Calculated properties

We ran HSE06 on r2SCAN geometries on a Zn atom (neighbours O at 1.89, 1.92, 1.95 and 2.08 Å; nearest metal Ga at 3.15 Å; 2.8 Å from the defect) at interstitial H (charge 0; as H on metal; nearest metals Zn at 1.7 Å, Ga at 2.1 Å, Zn at 2.8 Å, Ga at 3.2 Å and In at 3.4 Å) in non-crystalline InGaZnO4 formed by cooling at 3 kelvin per picosecond (remark: a learned potential made the glass; the isotropic part lacks core polarization; this form is never the stable one in HSE06) and found that its a_iso(⁶⁷Zn) is -3.9 MHz, its smallest-magnitude ⁶⁷Zn A-tensor principal component is -3.6 MHz, its intermediate-magnitude ⁶⁷Zn A-tensor principal component is -4.0 MHz and its largest-magnitude principal value of the ⁶⁷Zn hyperfine tensor is -4.1 MHz.

When a Zn atom (neighbours O at 1.90, 1.98, 1.99 and 2.09 Å; nearest metal Zn at 2.66 Å; 2.4 Å from the defect) at interstitial H (charge 0; as H on metal; nearest metals Zn at 1.7 Å, Zn at 1.8 Å, Zn at 2.4 Å, Zn at 2.7 Å and Zn at 3.4 Å) in a-Ga-Zn-O (cation ratio Ga:Zn = 1:5) is calculated with LAK on r2SCAN geometries (remark: a learned potential made the glass; the structure isn't a minimum in HSE06; the isotropic part lacks core polarization; this form is never the stable one in HSE06), the a_iso(⁶⁷Zn) is -15.7 MHz, the smallest-magnitude ⁶⁷Zn A-tensor principal component is -15.2 MHz, the intermediate-magnitude ⁶⁷Zn A-tensor principal component is -15.8 MHz and the largest-magnitude principal value of the ⁶⁷Zn hyperfine tensor is -16.0 MHz.